HSE06 gives Nb2Au intermetallic (#69) a Debye temperature (elastic) of 246.0 K.

vdW-DF-cx predicts that BaAgAuF12 (Pmm2) (remark: doubtful: the gap is so narrow that the bands may be inverted) has an orientationally averaged effective hole mass (harmonic average) of 4.525 m_e.

HISS gives a two-dimensional (2D) nanosheet of PdN2O6 (#14) (N = 2 layers) a CBM depth below vacuum of 4.4 eV.

PBEsol predicts that MnAl3 intermetallic (#136) (remark: without LO-TO splitting) has a highest phonon wavenumber at q = 0 (without LO–TO splitting) of 429 cm⁻¹.

PBEsol gives an Au-for-Cu substitution in La2Cu2Ga intermetallic (#12) (1-in-14 replacement) a substitutional energy of -1.0 eV.

r2SCAN+D3(BJ) predicts that a N-for-S substitution (site 3 of 3) in Ca6S5 (calcium sulfide) (#12) (1-in-15 replacement) has a total spin moment per cell of 1 μ_B and a max. atomic spin moment ms of 0.016 μ_B.

r2SCAN+SOC gives ScPtGaAl intermetallic (#36) a near-Fermi-level density of states (DOS, window half-width ≈ 0.2 eV) of 0.364 states/eV per atom.

PBEsol gives CaMg5Zn2 intermetallic (#71) a bulk modulus of 36 GPa.

r2SCAN gives a Sc-for-Y substitution (3-fold site) in Y5Ir2Pb intermetallic (#69) (1-in-20 replacement) a near-Fermi-level density of states (DOS, window half-width ≈ 0.4 eV) of 0.882 states/eV per atom.

MS-PBEl predicts that TaB (tantalum boride) (#225) has a near-Fermi-level density of states (DOS, window half-width ≈ 0.4 eV) of 0.197 states/eV per atom.

optB88-vdW predicts that neutral C in an interstitial position in Mg14YSn intermetallic (#38) (32-atom cell, chemical potentials of the pure elements) (remark: doubtful: it includes the strain energy of another functional's geometry) has an E_form of 0.1 eV.

r2SCAN predicts that the (0001) surface of NiGeO3 (R-3) (18.2 Å film) has a max. atomic spin moment ms of 1.683 μ_B.

PET-OMat-S (machine-learned potential) gives a (11-20)-oriented surface of MgIr2Zn6 intermetallic (#166) (14.6 Å thick) a specific surface energy of 0.9 J/m2.

Experiment gives Al2S3 (P61) a band gap of 4.1 eV. HSE06 gives Al2S3 (aluminum sulfide) (#8) a theoretical energy band gap of 3.1 eV.

rMS-RPBEl gives a (10-10)-oriented surface of HfZr2 intermetallic (#191) (8.6 Å thick) (remark: doubtful: it includes the strain energy of another functional's geometry) a specific surface energy of 2.0 J/m2.

B3PW91 predicts that a neutral Se vacancy (next to 1 Cd and 3 Zn) in MgCdZn6Se8 (P-4m2) (32-atom cell) has a theoretical widest gap in the density of states around EF of 2.732 eV and a theoretical energy of the lowest unoccupied state relative to the highest occupied state of 2.732 eV.

r2SCAN gives CaV3O8 (calcium vanadium oxide) (#12) a formation energy from the elements of -2.7 eV per atom.

SOGGA11 predicts that Sr2YScAu4Zn4 (#12) has a V/N of 24 Å^3/atom.

SevenNet-0 (machine-learned potential) predicts that a neutral Hf vacancy in SrHfO3 (R-3c) (30-atom cell, from the pure elements) (remark: doubtful: the cell's symmetry or starting geometry may have kept it from a lower structure) has an E_form of 16.3 eV.

r2SCAN gives a neutral In monovacancy (site 2 of 2) in ordered Cs0.5Rb0.5InO (#8) (36-atom supercell) a theoretical widest gap in the density of states around EF of 0.973 eV and a theoretical energy of the lowest unoccupied state relative to the highest occupied state of 0.000 eV.

MS-B86bl gives a (010)-oriented surface of SrSnS2 (strontium tin sulfide) (#31) (11.8 Å thick) an ionization potential of 2.6 eV.

PBEsol gives Ba2HgSb2 (barium mercury antimonide) (#36) (remark: without LO-TO splitting) a highest phonon wavenumber at q = 0 (without LO–TO splitting) of 127 cm⁻¹.

HSE06 gives an ordered Rb0.5K0.5BiO2(100) slab (#5) (16.3 Å thick) a CBM depth below vacuum of 2.6 eV.

r2SCAN+SOC predicts that a neutral C self-interstitial in Ti5NbCN5 (#156) (48-atom cell, chemical potentials of the pure elements) (remark: doubtful: it includes the strain energy of another functional's geometry) has an E_form of 7.1 eV.

PET-MAD-S 1.6 (machine-learned potential) gives Sc4GeTe4 (#12) (remark: without LO-TO splitting) a highest phonon wavenumber at q = 0 (without LO–TO splitting) of 264 cm⁻¹.

r2SCAN predicts that a (11-20)-oriented surface of Cs5CuSb2 (cesium copper antimonide) (#166) (9.5 Å thick) has a CBM depth below vacuum of 1.7 eV.

PBEsol predicts that Mg6STe3Se2 (C2/m) (remark: doubtful) has an electron effective mass m* of 0.26 m_e.

HSE06 gives the (101) surface of NaTlO2 (I41/amd) (12.8 Å film) an ionization potential of 5.4 eV.

HSE06 gives the (001) surface of NaInSi2O6 (C2/c) (5.1 Å film) a ⟨dNN⟩ of 1.714 Å, a film thickness (nucleus to nucleus) of 4.997 Å and a shortest interatomic distance d_min of 1.555 Å.

r2SCAN gives a neutral Au vacancy in BaLaAuTe3 (Cmcm) (36-atom cell) an average outward displacement of the defect's nearest neighbors of 0.040 Å and a max. displacement of host atoms of 0.096 Å.

LAK predicts that TiNi3Si8 (R-3m) has a near-Fermi-level density of states (DOS, window half-width ≈ 0.4 eV) of 0.340 states/eV per atom.

MVS predicts that a neutral Sn-on-Si antisite (site 4 of 5) in Sn2Si5C (Pm) (32-atom cell) has a near-Fermi-level density of states (DOS, window half-width ≈ 0.4 eV) of 0.191 states/eV per atom.